gas-phase reaction iPr-dad → CH3CH(CH3)NCHCHN + CH3CHCH3, iPr-dad: 1,4-diisopropyl-1,4-diazabutadiene; a collision-limit estimate on ωB97M-V//PBE0-D3(BJ) with Lindemann falloff (remark: not checked against measurements); log₁₀ kub (s⁻¹), upper bound at T = 300 °C and p(N2) = 100 Pa -7.9
reaction CH4* → CH3* + H* on Al-terminated RuAl(100) precovered with 5.6 CH3 per nm², 1.07 nm² cell; harmonic transition-state theory on optB88-vdW//rev-vdW-DF2 (remark: the same calculation in rev-vdW-DF2 missed its lab check on clean surfaces' barriers; the layer rearranges into a higher form than its reference, and a lower one may exist); base-10 logarithm of the per-site reverse rate constant in s⁻¹ at 300 °C and unit coverages 3.0
Os [P6_3/mmc], free-standing (10-10) slab, 3.09 nm thick,, 26 atomic layers, both faces Os-terminated and cut 0.79 Å above the next layer; r2SCAN (remark: magnetic here, unlike the bulk, perhaps spuriously; functionals differ widely on its moments); highest atom-resolved magnetic moment 0.36 μB; lowest signed atom-resolved magnetic moment (positive along the largest moment) -0.06 μB; net magnetic moment per 26-atom cell (sum of atomic moments) 0.62 μB
gas-phase SH⁺ formation via e⁻ + Si(SH)2 → Si(SH) + SH⁺ + 2e⁻; ωB97M-V//ωB97X-D3(BJ) (remark: not checked against measurements); thermodynamic energy threshold E_thr at 0 K 14.00 eV
sapphire (Al2O3), v_Al-C_Al pair, charge +1, spin 3/2, about C1 symmetry, nucleus: O with 3 Al at 1.87 to 1.94 Å, 5.13 Å from the atom with the most spin, mean of 2 alike; DD-PBE0 on HSE06 geometries (remark: a state with opposed spins is lower; the ground state is unsure); isotropic hyperfine parameter a for ¹⁷O -18.4 MHz; ¹⁷O anisotropic hfi parameter (A∥ − a)/2 -42.1 MHz; oxygen-17 quadrupole coupling constant (QCC) -13.9 MHz; site spin magnetisation (Voronoi-cell integration) 0.818 electrons
gaseous RuMeF2, name: difluoro(methyl)ruthenium; ωB97M-V//ωB97X-D3(BJ); Ru 4d AO contribution to the ionized MO (vertical ionization) 94 %; RMS radius of the orbital vacated by vertical ionization 1.1 Å
dissociative electron capture by gaseous TaCl4(OH) to give TaCl3(OH) + Cl⁻; B2GP-PLYP-D3(BJ)//ωB97X-D3(BJ) (remark: not checked against measurements); thermodynamic energy threshold E_thr at 0 K 0.40 eV
an N vacancy near the interface of Si2N2O on Si(001), 4.6 Å into the amorphous Si2N2O from interface 2, at a site bonded to 3 Si; HISS (remark: one site in one model; one charge is only metastable; the same calculation in HSE06 missed its lab check); +1/0 CTL with respect to the VBM of Si 2.08 eV; +1/-1 CTL with respect to the VBM of Si 1.61 eV
gaseous SbS, name: antimony monosulfide; B2GP-PLYP-D3(BJ)//ωB97X-D3(BJ) (remark: not checked against measurements; spin-contaminated); anion vertical detachment energy 1.88 eV
wurtzite GaN, Sb_Ga center, charge +2, no free-carrier scattering, 1e20 defects/cm³; HSE06 (partly with r2SCAN force constants) + T-matrix and Boltzmann transport (remark: the same calculation in r2SCAN missed its lab check on dopants that give free carriers; the defect's scattering is probably a little low); average inverse relaxation time for phonon-defect scattering at 1 THz 0.033 ns⁻¹; average inverse relaxation time for phonon-defect scattering at 1.5 THz 0.19 ns⁻¹; average inverse relaxation time for phonon-defect scattering at 2 THz 0.69 ns⁻¹; average inverse relaxation time for phonon-defect scattering at 3 THz 5.5 ns⁻¹; average inverse relaxation time for phonon-defect scattering at 4 THz 46 ns⁻¹; average inverse relaxation time for phonon-defect scattering at 6 THz 38 ns⁻¹
sinoite (Si2ON2), Cr_i center; HSE06 (remark: a lower state may be missing; a further charge may be stable; this method missed its lab check); most positive stable charge state 2 e; q_min (lowest stable charge state) -3 e
amorphous SiO2 with one OH group to six Si (modelled as Si36O75H6), reaction Si-O + H2O → Si-OH + H-O of one molecule with one Si-O bond, lowest found in a search over such bonds; r2SCAN+rVV10 (remark: barely checked against measurements; the glass is a bond-switching model; probably about 0.2 eV too low, to judge by coupled cluster on molecules); barrier height ΔE‡ relative to the infinitely separated molecule and glass 0.31 eV
amorphous Si3N4 with surface densities of 4.3 NH2 and 4.3 NH per nm², reaction Mo(CO)6 → MoC6O6(NH2)* (in which the surface's Si-N bond parts, with what it took from the surface in brackets) at a full inhibitor layer of butanal (bound by butanal → C4H8O*; 0.9 per nm²), 1.16 nm² cell; ωB97M-V//r2SCAN+rVV10 (remark: not checked against measurements; its edge-sharing tetrahedra may be unusually reactive; one patch of a glass that a learned potential made; the slab has a lower form); energy change of reaction from isolated reactants to adsorbed products -0.32 eV
surface reaction AlF* + H* = Al* + HF* on the Al/Ir-terminated (110) facet of IrAl; RPBE//rev-vdW-DF2 (remark: no saddle was found on the path; the top lies below the separated reactants or products); energy of the highest point on the proposed path relative to the reactants adsorbed separately 2.50 eV
Nb(N(CH3)2)5/purge/SiH2Cl2/purge thermal ALD process for NbSi2 on NbSi2(10-12) (Si termination), doses: 10 Pa for 2 s then 100 Pa for 10 s, with 5 s purges; a mean-field microkinetic model on rev-vdW-DF2 (worse than guessing on published processes) (remark: this model missed its lab check; growth from the precursor alone may be false; the model has no sink for the precursor's carbon, so any that stays limits growth; no sign that the precursor is stable; some by-products' volatility is assumed; whether it grows is reversed if a metal atom can join or leave the film with one halogen; saturation is unsure, as dense layers rebuild the surface; rests on which adsorbates are assumed to crowd each other; the precursor may go on decomposing, so the real window may end far lower; the film may be impure); highest temperature of the ALD window, scanned from 50 to 400 °C 400 °C
aqueous [Ba(HO2)(OH)(H2O)6] complex, distorted dodecahedral, singlet, ligand bound by 1 O, protonated at O; ligand, in any protonation state: peroxide; ωB97M-V/SMD//B3LYP-D4 with no outer waters; HOMO energy -8.952 eV; LUMO energy (may be a diffuse state) 0.392 eV; continuum solvation energy -213.4 kJ mol⁻¹; magnitude of the dipole moment 15.82 D